Relaxed structures from a DFT study of the reaction SiCl4* → SiCl3* + Cl* on Si-terminated Mo3Si(110) precovered with 14.8 F per nm²

They can include metastable forms and reference structures, such as a clean host or a free molecule. Learned potentials proposed many of the starting structures, and made any amorphous part.

A slab (F20Mo48Si24), relaxed in rev-vdW-DF2 with the first 32 atoms held:
92
Lattice="11.9807 0 0 -3.9936 11.2955 0 0 0 27.5" pbc="T T F"
Si 5.99 0 6
Si 9.984 1.412 6
Si 1.997 2.824 6
Si 5.99 4.236 6
Si -1.997 5.648 6
Si 1.997 7.06 6
Si 5.99 8.472 6
Si -1.997 9.884 6
Mo 0.499 0.706 6.865
Mo 3.494 0.706 6.865
Mo -0.499 3.53 6.865
Mo 8.486 3.53 6.865
Mo 4.493 6.354 6.865
Mo 7.488 6.354 6.865
Mo 0.499 9.178 6.865
Mo 3.494 9.178 6.865
Mo 7.987 0.706 7.729
Mo 5.99 2.118 7.729
Mo 3.994 3.53 7.729
Mo 1.997 4.942 7.729
Mo 0 6.354 7.729
Mo -1.997 7.766 7.729
Mo 7.987 9.178 7.729
Mo 5.99 10.589 7.729
Mo 1.498 2.118 8.594
Mo 10.483 2.118 8.594
Mo 6.489 4.942 8.594
Mo 9.485 4.942 8.594
Mo 2.496 7.766 8.594
Mo 5.491 7.766 8.594
Mo -1.498 10.589 8.594
Mo 1.498 10.589 8.594
Si 4.01 1.429 9.407
Si 7.981 2.805 9.413
Si -0.01 4.277 9.423
Si 8.008 7.075 9.428
Si -0.009 8.467 9.413
Si 4.004 9.894 9.425
Si 7.972 11.267 9.408
Si 4 5.671 9.451
Mo 2.56 3.592 10.277
Mo 9.447 0.646 10.394
Mo 6.551 0.765 10.393
Mo 5.445 3.487 10.394
Mo 1.506 6.283 10.419
Mo -1.408 6.465 10.414
Mo -2.539 9.122 10.41
Mo 6.529 9.23 10.404
Mo 0.033 2.125 11.026
Mo 8.007 4.932 11.04
Mo 2.004 0.682 11.093
Mo 9.984 3.49 11.128
Mo 5.995 6.307 11.134
Mo 1.997 9.151 11.068
Mo 0.05 10.619 11.088
Mo 4.041 7.785 11.156
Mo 4.335 1.995 11.984
Mo 7.581 2.313 11.979
Mo 0.462 4.711 12.006
Mo 3.508 4.997 12.035
Mo 8.308 7.603 11.994
Mo -0.33 8.038 12.017
Mo 4.348 10.448 11.99
Mo 7.577 10.824 11.965
Si 2.005 2.809 12.659
Si 9.968 5.569 12.693
Si 2.273 7.645 13.231
Si 1.448 11.009 13.215
Si 10.23 2.207 13.314
Si 6.218 4.926 13.301
Si 5.481 8.087 13.264
Si -1.854 10.631 13.267
F 6.564 3.286 13.638
F 10.592 0.588 13.662
F 7.142 8.261 13.695
F -1.404 9.066 13.726
F 3.076 11.214 13.675
F -0.719 5.277 13.811
F 2.532 6.058 13.779
F 9.286 6.643 13.827
F 0.648 7.512 13.843
F 5.056 1.268 13.892
F 8.67 2.017 13.936
F 5.199 9.674 13.869
F -3.431 10.354 13.87
F 4.682 4.706 13.961
F 2.822 8.422 14.521
F 0.971 10.195 14.509
F 2.615 0.174 14.551
F 10.946 2.82 14.61
F 7.037 5.465 14.568
F 5.107 7.283 14.601
